First-principles data

HSE12 gives the (001) surface of Rb2Te5 (C2/m) (15.3 Å film) a computed bandgap of 1.12 eV.
HISS gives the (11-20) surface plane of Mo3NiRu2 (P-6m2, hexagonal) (slab thickness = 5.4 Å) a computed bandgap of 0.00 eV.